DFT results

## monoclinic SnGe7Te4 (Cm)
HSE12s+SOC results
remark: doubtful: it includes the strain energy of another functional's geometry
enthalpy of mixing ΔH_mix from the Cmcm end members Sn2Te and Ge2Te: 25.70 meV per atom